Tb3Co11B4 (P6/mmm): calculated and measured properties

Lattice constant a
- calculated, PBE: 5.038 Å
- lab: 5.058 Å (Ce3Co11B4 type, 298 K)
- lab: 5.062 Å (Ce3Co11B4 type, 298 K)

Lattice constant c
- calculated, PBE: 9.725 Å
- lab: 9.828 Å (Ce3Co11B4 type, 298 K)